Simulation summary

crystal & symmetry & system & theory & remark & result \\
\hline
Pd$_2$Si & P$\bar{6}$2m, no. 189 & silver impurity atoms dissolved, rich limits set by the pure elements or spontaneous vacancies, ignoring other compounds & PBEsol on r2SCAN geometries & not checked against measurements; this route is in doubt & Pd-rich equilibrium activation enthalpy of interstitial diffusion, with its most stable site as the zero of energy 4.61 eV; Si-rich equilibrium activation enthalpy of interstitial diffusion, with its most stable site as the zero of energy 4.81 eV \\
fluorinated ($\bar{1}$11) surface of monoclinic ZrO$_2$ with 18.0 F atoms per nm² & - & reaction Zr(tfac)2* + F* + Htfac(g) → Zr(tfac)3* + HF(g) (tfac = trifluoroacetylacetonate) at a top Zr atom (originally bonded to 6 F; already out on the surface, 6.4 Å from its lattice site), in a rebuilt form of the surface, 1.33 nm² cell & HSE06-D3(BJ)//r2SCAN+rVV10 & not checked against measurements; crowded by its periodic images; includes a rearrangement of the surface; the surface has many rebuilt forms, and lower ones may exist; the surface is metastable, as it has a lower form & ΔE$_{uptake}$ of the ligand 0.24 eV \\
near-interface Ge dangling bond with three Ge back-bonds at GeO$_2$/Ge(001) & - & 1.5 Å into the Ge from interface 2, total charge 0, reaction: Ge• + HCl → Ge-Cl + H & r2SCAN+rVV10 & one path at one site in one model; the released atom ends up bonded, not free; an end point may not be fully relaxed; not checked against measurements & final-state energy on the reaction path, measured from the unreacted neutral dangling bond and isolated HCl 0.79 eV \\
bare Ru(0001) & - & C atom (bonded to 3 H and C; one of 2 alike) of intact adsorbed SiMe3(NEt2), coverage 0.99 per nm² & RPBE ΔSCF on r2SCAN+rVV10 geometries & not checked against measurements; the hole is probably overscreened in this small cell; a charge-transfer final state, so the main line may lie higher & core-level C 1s binding-energy shift (relative to C bonded to 3 H and C in gaseous SiMe3(NEt2), after adding the adsorbate-free surface's work function) 0.06 eV \\